Calculated properties

According to r2SCAN+D3(BJ), K5CuSb2 (R-3m) has a theoretical minimum vertical band gap of 1.550 eV.
According to HSE12s+SOC, CsAg2RhF6 (R-3, #148) (under uniaxial strain of +1.6% in the [11-20] direction) has a theoretical minimum vertical band gap of 4.575 eV.
According to DD-r2SCANH+SOC, CsRb2MgBr5 (Immm) (+0.75% biaxial strain in the (100) plane) has a theoretical minimum vertical band gap of 6.795 eV.
At the hybrid DFT (HSE06) level, Pb3Sn2SeTe4 (R-3m, #166) shows a theoretical minimum vertical band gap of 0.674 eV.
At the DFT (LDA) level, RbO2Cl (Cmcm, #63) (+1% (001) biaxial strain) shows a theoretical minimum vertical band gap of 2.793 eV.
According to r2SCANh, Rb2Mg2H4ClF (I4/mmm, #139) has a theoretical minimum vertical band gap of 3.306 eV.
At the evGW0@r2SCAN level, Ca2In2O5 (I-42m, #121) shows a theoretical minimum vertical band gap of 3.129 eV.
At the hybrid DFT (HSE06) level, Sr2GeO4 (I4/mmm, #139) (+1.5% (001) biaxial strain) shows a theoretical minimum vertical band gap of 4.833 eV.
At the r2SCAN-L level, Rb2NaLiTe2 (P-4m2) shows a theoretical minimum vertical band gap of 2.636 eV.
According to hybrid DFT (HSE06), Sr3Ti2ZrO9 (P-3m1, #164) has a theoretical minimum vertical band gap of 3.956 eV.
According to M06-HF, CdHgS2 (P-4m2, #115) (at 8 GPa) has a theoretical minimum vertical band gap of 6.006 eV.
According to hybrid DFT (HSE06), Mg2Zn2SnPbO8 (C2/m, #12) has a theoretical minimum vertical band gap of 2.962 eV.
According to hybrid DFT (HSE06), SrCaAuSb (F-43m, #216) (under uniaxial strain of +0.75% in the [100] direction) has a theoretical minimum vertical band gap of 0.675 eV, a strain energy per atom of 0.264 meV per atom and a uniaxial normal stress (compression negative) of 0.394 GPa.
At the GLLB-SC level, wurtzite CdSe (P6_3mc, #186) (+1% (10-10) biaxial strain) shows a theoretical minimum vertical band gap of 1.355 eV. Experiment gives unstrained CdSe (hexagonal, P63mc) a band gap of 1.7 eV.
According to vdW-DF, monoclinic In2Ge2O7 ((001) in-plane biaxial strain of +1.5%, no out-of-plane cell relaxation) has a theoretical minimum vertical band gap of 1.027 eV. In the lab, unstrained In2Ge2O7 (C2/m) shows a band gap of 4.43 eV.
According to r2SCANh, pyrochlore Ca2Ta2O7 (at 2.5 GPa) has a theoretical minimum vertical band gap of 3.574 eV.